First-principles data

At the DFT (r2SCAN) level, SrCuGe3 [I4mm] shows a crystal density of 6.15 g/cm³, a decomposition energy (negative if stable) of 34 meV atom⁻¹, a cohesive energy of 3.80 eV per atom and a D(E_F) of 0.20 per eV per atom.

According to DFT (r2SCAN), OsOF3 [Aem2] has a crystal density of 6.75 g/cm³, a decomposition energy (negative if stable) of 20 meV atom⁻¹ and a cohesive energy of 4.45 eV per atom.

At the DFT (r2SCAN) level, BaSrZr₂O₃N₂ [P4/nmm] shows a crystal density of 5.59 g/cm³ and a cohesive energy of 6.39 eV per atom.

According to vdW-DF3-opt2, AuIrS2 [R-3m] has a crystal density of 9.78 g/cm³ and a decomposition energy (negative if stable) of 17 meV atom⁻¹.

At the DFT (r2SCAN) level, Fe2VAl [Cmmm] shows a crystal density of 6.92 g/cm³, a decomposition energy (negative if stable) of 65 meV atom⁻¹, a cohesive energy of 4.60 eV per atom and a D(E_F) of 0.09 per eV per atom.

According to DFT (r2SCAN), LiScSi [F4̄3m] has a crystal density of 2.15 g/cm³ and a cohesive energy of 3.87 eV per atom.

According to DFT (r2SCAN), ScCoH₆ [R3̄m] has a crystal density of 3.55 g/cm³, a decomposition energy (negative if stable) of 54 meV atom⁻¹ and a cohesive energy of 3.09 eV per atom.

At the DFT-PBE level, ordered AgBi₃Te₂.₅S₂.₅ [Pm] shows a crystal density of 6.95 g/cm³, a decomposition energy (negative if stable) of 27 meV atom⁻¹ and a cohesive energy of 2.89 eV per atom.